DFT results

HSE06@PBE gives Te substituting for Cl (7-fold site) in Cs2LiCl3 (P21/m) (1 in 12) a theoretical maximum bandgap in the neighbourhood of the Fermi energy of 2.886 eV, a theoretical HOMO-LUMO energy gap ΔE_HL of 1.282 eV, a total spin magnetic moment of the cell of 1 μB and a highest spin magnetic moment among all atomic sites of 0.350 μB.